## H2* → 2 H* on CO-precovered Mo(321) (9.0 CO/nm²), supercell area of 1.11 nm²
harmonic transition-state theory on optB88-vdW//rev-vdW-DF2 results
remark: the same calculation in rev-vdW-DF2 missed its lab check on clean surfaces' barriers; the layer has a lower arrangement that the search missed; the search may have missed a lower arrangement of the layer
log10 of the forward rate constant in s⁻¹ (200 °C): 9.5
log10 of the forward rate constant in s⁻¹ (300 °C): 10.1
log10 of the forward rate constant in s⁻¹ (400 °C): 10.5
log10 of the reaction probability per collision from the gas (300 °C, if the layer doesn't block it): -3.2

## surface decomposition of N(CH3)2* to CH3NCH2* + H* on the Si termination of Mo5Si3(110)
harmonic transition-state theory on RPBE//rev-vdW-DF2 results
log10 of the forward rate constant in s⁻¹ (200 °C): -0.4
log10 of the forward rate constant in s⁻¹ (300 °C): 2.0
log10 of the forward rate constant in s⁻¹ (400 °C): 3.7
log10 of the backward rate constant in s⁻¹ (300 °C, per site at unit coverages): 0.7

## the reaction Cu(acac)2* → Cu(acac)* + acac* on Al/Cu-terminated θ-CuAl2(101), acac: acetylacetonate
harmonic transition-state theory on optB88-vdW//rev-vdW-DF2 results
remark: the same calculation in rev-vdW-DF2 missed its lab check on barriers; it probably has a faster way to split; no saddle was found on the path; further bonds break past the saddle
log10 of the forward rate constant in s⁻¹ (200 °C): 13.0
log10 of the forward rate constant in s⁻¹ (300 °C): 13.1
log10 of the forward rate constant in s⁻¹ (400 °C): 13.1
log10 of the backward rate constant in s⁻¹ (300 °C, per site at unit coverages): 9.9
log10 of the reaction probability per collision from the gas (300 °C): 0.0

## reaction Ti(N(CH3)2)4* → Ti(CH3NCH2)(N(CH3)2)3* + H* on Si/Ti-terminated C54-TiSi2(131) (axes a < b < c)
harmonic transition-state theory on rev-vdW-DF2 results
remark: this method missed its lab check on barriers
log10 of the forward rate constant in s⁻¹ (200 °C): 5.1
log10 of the forward rate constant in s⁻¹ (300 °C): 6.5
log10 of the forward rate constant in s⁻¹ (400 °C): 7.5
log10 of the backward rate constant in s⁻¹ (300 °C, per site at unit coverages): 2.1
log10 of the reaction probability per collision from the gas (300 °C): 0.0

## elementary step SiH3N(CH3)2* → N(CH3)2* + SiH3* on the Si-terminated tetragonal MoSi2(112) slab bearing 19.4 Mo per nm², supercell area of 1.24 nm²
harmonic transition-state theory on r2SCAN+rVV10//rev-vdW-DF2 results
remark: the same calculation in rev-vdW-DF2 missed its lab check on clean surfaces' barriers; the surface itself rearranges; the layer rearranges into a lower form than its reference; an adsorbed state may be short-lived; it may split as it lands; the barrier may be too high, as the path starts above the reactants' lowest state; the layer rearranges into a higher form than its reference, and a lower one may exist; may be too fast, as any rise to the separated fragments isn't counted
log10 of the forward rate constant in s⁻¹ (200 °C): -0.8
log10 of the forward rate constant in s⁻¹ (300 °C): 1.6
log10 of the forward rate constant in s⁻¹ (400 °C): 3.2

## CH2C(O)CHC(CH2)O + O → CH2C(O)CHC(CH)O + OH reaction with all species adsorbed on Rh(100)
harmonic transition-state theory on r2SCAN+rVV10//rev-vdW-DF2 results
remark: the same calculation in rev-vdW-DF2 missed its lab check on barriers
log10 of the forward rate constant in s⁻¹ (200 °C, per site at unit coverages): -0.7
log10 of the forward rate constant in s⁻¹ (300 °C, per site at unit coverages): 1.6
log10 of the forward rate constant in s⁻¹ (400 °C, per site at unit coverages): 3.3
log10 of the backward rate constant in s⁻¹ (300 °C, per site at unit coverages): 3.8

## reaction RuCp2* + H* → Ru(Cp)* + CpH* on Ru(10-15) precovered with 11.8 H per nm², supercell area of 1.69 nm²
harmonic transition-state theory on r2SCAN+rVV10//rev-vdW-DF2 results
remark: the same calculation in rev-vdW-DF2 missed its lab check on clean surfaces' barriers; an adsorbate's ring lies on the surface, and has nearly left its metal; the barrier may be far too high, as the path may not begin at the reactant's lowest pose; the barrier may be too low, as DFT didn't follow the whole path; DFT didn't follow the whole path; may be too fast, as any rise to the separated fragments isn't counted
log10 of the forward rate constant in s⁻¹ (200 °C, per site at unit coverages): -5.2
log10 of the forward rate constant in s⁻¹ (300 °C, per site at unit coverages): -1.8
log10 of the forward rate constant in s⁻¹ (400 °C, per site at unit coverages): 0.5

## the reaction Ni(acac)* + H* → Ni* + Hacac* on Al-terminated Ni2Al3(10-11), Hacac: acetylacetone (enol), acac: acetylacetonate
harmonic transition-state theory on rev-vdW-DF2 results
remark: this method missed its lab check on barriers; the barrier may be far too high, as the path may not begin at the reactant's lowest pose; only an estimate, as no saddle converged
log10 of the forward rate constant in s⁻¹ (200 °C, per site at unit coverages): -8.4
log10 of the forward rate constant in s⁻¹ (300 °C, per site at unit coverages): -4.6
log10 of the forward rate constant in s⁻¹ (400 °C, per site at unit coverages): -2.0
log10 of the backward rate constant in s⁻¹ (300 °C, per site at unit coverages): 3.9

## reaction IrCp(CO)2* + O* → Ir(cyclo[CCHCHCHCH])(CO)2* + OH* on Ir(111) precovered with 7.4 O per nm², supercell area of 1.61 nm²
harmonic transition-state theory on r2SCAN+rVV10//rev-vdW-DF2 results
remark: the same calculation in rev-vdW-DF2 missed its lab check on clean surfaces' barriers; may be too fast, as any rise to the separated fragments isn't counted
log10 of the forward rate constant in s⁻¹ (200 °C, per site at unit coverages): -5.0
log10 of the forward rate constant in s⁻¹ (300 °C, per site at unit coverages): -1.9
log10 of the forward rate constant in s⁻¹ (400 °C, per site at unit coverages): 0.3

## AlCpCl2(ads) → AlCl2(ads) + C5H5(ads) on Al/Co-terminated CoAl (110)
harmonic transition-state theory on rev-vdW-DF2 results
remark: this method missed its lab check on barriers; an adsorbate's ring lies on the surface, and has nearly left its metal
log10 of the forward rate constant in s⁻¹ (200 °C): 7.0
log10 of the forward rate constant in s⁻¹ (300 °C): 8.2
log10 of the forward rate constant in s⁻¹ (400 °C): 9.0

## dissociation of adsorbed Al(CH3)2Cl into adsorbed Al(CH3)Cl and CH3 on the Al/Rh-terminated RhAl(110) surface bearing 3.0 PF3 per nm², supercell area of 1.01 nm²
harmonic transition-state theory on RPBE//rev-vdW-DF2 results
remark: may be too fast, as any rise to the separated fragments isn't counted; the reactant is unbound in this method, so this means little
log10 of the forward rate constant in s⁻¹ (200 °C): 12.1
log10 of the forward rate constant in s⁻¹ (300 °C): 12.2
log10 of the forward rate constant in s⁻¹ (400 °C): 12.3

## *CH2CCH → *CH2 + *CHC on the Al-terminated (100) facet of NiAl
harmonic transition-state theory on r2SCAN+rVV10//rev-vdW-DF2 results
remark: the same calculation in rev-vdW-DF2 missed its lab check on barriers
log10 of the forward rate constant in s⁻¹ (200 °C): -7.7
log10 of the forward rate constant in s⁻¹ (300 °C): -4.0
log10 of the forward rate constant in s⁻¹ (400 °C): -1.4
log10 of the backward rate constant in s⁻¹ (300 °C, per site at unit coverages): -2.3